{"compound": "SrLaAgSi3", "space_group": "Fmmm", "method": "r2SCAN", "free-carrier plasma frequency [eV]": 2.9, "r.m.s. band velocity at the Fermi level [×10⁶ m/s]": 0.39, "logarithmic moment ωln of the Eliashberg function [meV]": 16, "Allen–Dynes root-mean-square phonon frequency ω2 [meV]": 20, "λ⟨(ħω)²⟩ [meV²]": 230, "phonon energy at 50% of the integrated e-ph coupling strength λ [meV]": 14}
{"compound": "La₂O", "space_group": "P4/mmm", "method": "r2SCAN", "free-carrier plasma frequency [eV]": 5.3, "r.m.s. band velocity at the Fermi level [×10⁶ m/s]": 0.49, "logarithmic moment ωln of the Eliashberg function [meV]": 9.7, "Allen–Dynes root-mean-square phonon frequency ω2 [meV]": 14, "λ⟨(ħω)²⟩ [meV²]": 290, "phonon energy at 50% of the integrated e-ph coupling strength λ [meV]": 9.2}
{"compound": "PtAg₃", "space_group": "Pm3̄m", "method": "r2SCAN", "free-carrier plasma frequency [eV]": 7.1, "r.m.s. band velocity at the Fermi level [×10⁶ m/s]": 1.01, "logarithmic moment ωln of the Eliashberg function [meV]": 12, "Allen–Dynes root-mean-square phonon frequency ω2 [meV]": 14, "λ⟨(ħω)²⟩ [meV²]": 25, "phonon energy at 50% of the integrated e-ph coupling strength λ [meV]": 13}
{"compound": "ZrRhCu2", "space_group": "I4/mmm", "method": "r2SCAN", "plasma frequency along the a axis [eV]": 5.1, "c-axis plasma frequency [eV]": 3.8}
{"compound": "Y2Zn17", "space_group": "R-3m", "method": "r2SCAN", "free-carrier plasma frequency [eV]": 4.5, "r.m.s. band velocity at the Fermi level [×10⁶ m/s]": 0.76, "electronic density of states N(EF) for both spin directions [per eV per atom]": 0.20, "electron-phonon coupling strength": 0.29, "λtr": 0.29, "phonon energy ħω where cumulative λtr(ω) reaches λtr/2 [meV]": 14}
{"compound": "PtZn₃", "space_group": "I4/mmm", "method": "PBEsol with spin–orbit coupling", "free-carrier plasma frequency [eV]": 6.3, "r.m.s. band velocity at the Fermi level [×10⁶ m/s]": 0.96, "logarithmic moment ωln of the Eliashberg function [meV]": 11, "Allen–Dynes root-mean-square phonon frequency ω2 [meV]": 13, "λ⟨(ħω)²⟩ [meV²]": 63, "phonon energy at 50% of the integrated e-ph coupling strength λ [meV]": 10}
{"compound": "CaRhIn", "space_group": "Pnma", "method": "r2SCAN", "free-carrier plasma frequency [eV]": 4.4, "r.m.s. band velocity at the Fermi level [×10⁶ m/s]": 0.55, "logarithmic moment ωln of the Eliashberg function [meV]": 11, "Allen–Dynes root-mean-square phonon frequency ω2 [meV]": 14, "λ⟨(ħω)²⟩ [meV²]": 59, "phonon energy at 50% of the integrated e-ph coupling strength λ [meV]": 10}
{"compound": "Y2AgS", "space_group": "Cmcm", "method": "r2SCAN", "free-carrier plasma frequency [eV]": 3.4, "r.m.s. band velocity at the Fermi level [×10⁶ m/s]": 0.45, "electronic density of states N(EF) for both spin directions [per eV per atom]": 0.51, "electron-phonon coupling strength": 0.39, "λtr": 0.42, "phonon energy ħω where cumulative λtr(ω) reaches λtr/2 [meV]": 13}